Crystal & System & Method & Remark & Initial-state In 1s binding energy relative to the average for indium in the defect-free film [eV] & Initial-state In 1s core-level shift (CLS) from the same atom's binding energy in the pristine structure [eV] \\
\hline
amorphous InGaZnO4 (cooled at 3 K/ps) & In atom (with a share of the trapped electrons; neighbours O at 2.09, 2.22, 2.32 and 2.33 Å; nearest metal Zn at 2.49 Å; 3.37 Å from the defect) at interstitial H (charge -1; as a hydroxyl; nearest metals Ga at 2.3 Å, Zn at 2.5 Å, Zn at 2.6 Å, In at 3.0 Å and Zn at 3.1 Å) & r2SCAN meta-GGA & not checked against measurements; a learned potential made the glass; it may ionize in a larger cell; metals trap two of the electrons, and in HSE06 such forms are almost never as stable as charge +1; without the cell's charged background, about 0.2 eV higher per unit of positive charge; with the core hole its sign may differ & -0.10 & -0.65 \\
amorphous In-Ga-Zn-O (In:Ga:Zn = 2:2:1) & In atom (bonded to 5 O; 3.20 Å from the defect) at interstitial H (charge -1; as a hydroxyl; nearest metals Ga at 2.4 Å, In at 2.6 Å, In at 2.7 Å, In at 3.2 Å and In at 3.2 Å) & r2SCAN meta-GGA & not checked against measurements; a learned potential made the glass; metals trap two of the electrons, and in HSE06 such forms are almost never as stable as charge +1; includes a lasting rearrangement of the glass; without the cell's charged background, about 0.2 eV higher per unit of positive charge; with the core hole its sign may differ & 0.26 & -0.04 \\